Crystal; Space group; Case; Functional; Remark; Result
pristine Cu(111); -; "C atom (bonded to 3 H and N; one of 4 alike) of intact adsorbed Zr(NEtMe)4, θ = 0.67 nm⁻²"; r2SCAN ΔSCF on r2SCAN+rVV10 geometries; its lab check passed, but had no case like this; BE(C 1s) relative to the Fermi edge with single-line experimental calibration 285.31 eV
amorphous Al2O3 with 7.2 F per nm²; -; O atom (bonded to Ru, and to Al of the surface) of intact adsorbed RuO4, coverage 0.90 per nm²; r2SCAN ΔSCF on r2SCAN+rVV10 geometries; "not checked against measurements; one small patch, and a learned potential made the glass; the surface is metastable, as it has a lower form; less sure, as electrons probably drifted into a level that the hole pulls down"; "O 1s binding energy shift relative to O bonded to Ru in gas-phase RuO4 -0.24 eV; final-state relaxation contribution to the O 1s chemical shift from oxygen bonded to ruthenium in the free RuO4 molecule -1.43 eV"
orthorhombic TiSi2 (titanium disilicide); Cmcm; S interstitial migration, sulfur kicking out lattice Si, top saddle of the three-dimensional diffusion network, S next to 5 Si and 2 Ti, host Si pushed off their sites; r²SCAN; -; "shortest S-Si interatomic distance 2.04 Å; shortest S-Ti interatomic distance 2.37 Å; d(S–V_Si) with the vacancy at the nearest ideal Si site 1.30 Å; sulfur hopping distance 1.95 Å"
otherwise clean AlAs(001)-c(4×4)β; -; reaction C2H5* → C2H5(g) (desorption of a radical) at a surface As atom, a neighbouring As bears nothing, the dimer is the middle one of its block, 1.28 nm² cell; rev-vdW-DF2//r2SCAN+rVV10; not checked against measurements; reaction energy for desorption 1.36 eV